Q: What does HISS give for an O vacancy with 2 neighboring O replaced by 2 N, near the a-SiO$_{2}$/a-InGaZnO$_{4}$ interface (a-SiO$_{2}$ side of interface 1, d = 0.3 Å) (remark: one site in one model; a metastable level in HSE06; involves a charge at which two N have bonded as N2 or its anion; includes a wider rearrangement of the stack; an unsure charge correction; the same calculation in HSE06 missed its lab check)?
A: The trap energy E$_{T}$ − E$_{V}$ for the +6/+5 transition, with respect to the a-InGaZnO$_{4}$ valence band is 1.45 eV.

Task: estimate the r2SCAN meta-GGA result for Mo_Al near the a-Al$_{2}$O$_{3}$/a-InGaZnO$_{4}$ interface (layer: amorphous Al$_{2}$O$_{3}$, distance from interface 2: 0.6 Å, bonded atoms: 4 O) (remark: one site in one model; one charge is only metastable; includes a wider rearrangement of the stack; not converged with the cell's size; an unsure charge correction; the same calculation in HSE06 missed its lab check).
Answer: trap energy E$_{T}$ − E$_{V}$ for the +3/+2 transition, with respect to the a-InGaZnO$_{4}$ valence band 1.83 eV